Calculated properties

La$_{4}$Sc, (110) slab, film thickness ~8 Å, {100}-oriented with respect to the parent cubic axes, Lu in place of the outermost La | HSE06 | workfunction: 2.77 eV
MgSc$_{2}$Br$_{6}$ (space group No. 12) | LDA | D(E) averaged from about 0.4 eV below to about 0.4 eV above E$_{F}$: 0.502 states/eV per atom